formula; space group; system; method; result
manganese distannide; #140; substitutional Lu impurity at the Sn site, 1 out of 16; r2SCAN meta-GGA; "DOS near EF (about ±0.4 eV) 0.576 states/eV per atom; spin polarisation of the electronic states near the Fermi level -30.82 %; net μ_spin per cell 27.52 μB; largest local spin magnetic moment μ_spin 3.820 μB"
CoNi7Si2Ge2; #6; substitutional Fe impurity at the Ni site (next to 1 Co, 1 Ge, 7 Ni and 4 Si), 1 out of 14; DFT-LDA; DOS near EF (about ±0.4 eV) 0.582 states/eV per atom
BaGaSbF; #129; -; HSE06 hybrid DFT; DOS near EF (about ±0.4 eV) 0.161 states/eV per atom
RuIr2; Immm; -; TM; DOS near EF (about ±0.4 eV) 0.906 states/eV per atom
CaYNi2As2; #194; neutral Y vacancy, supercell size: 36 atoms; AM05; DOS near EF (about ±0.4 eV) 0.649 states/eV per atom
NbRhCoGa; #119; -; r2SCAN meta-GGA; DOS near EF (about ±0.4 eV) 0.541 states/eV per atom
Hf6VBi2; #157; substitutional Sn impurity at the Bi site, 1 out of 6; r2SCAN+SOC; DOS near EF (about ±0.4 eV) 0.728 states/eV per atom
CoZnSb; #216; -; WC; DOS near EF (about ±0.4 eV) 0.756 states/eV per atom
La6Rh10Pt2Ga3As9; #3; large pair separation; r2SCAN meta-GGA; DOS near EF (about ±0.4 eV) 0.635 states/eV per atom
Pt2Fe3Si2; #12; -; r2SCAN+rVV10; "DOS near EF (about ±0.4 eV) 0.467 states/eV per atom; spin polarisation of the electronic states near the Fermi level -33.76 %; largest local spin magnetic moment μ_spin 2.725 μB"
Nb3Hg2; #139; -; optB88-vdW; DOS near EF (about ±0.4 eV) 0.679 states/eV per atom
Hf2Al; #194; -; HSE06 hybrid DFT; "DOS near EF (about ±0.4 eV) 0.654 states/eV per atom; VRH shear modulus G 67.60 GPa; Young's modulus (Voigt–Reuss–Hill average) 170.2 GPa; C11 208.9 GPa; C12 106.3 GPa; C13 51.11 GPa"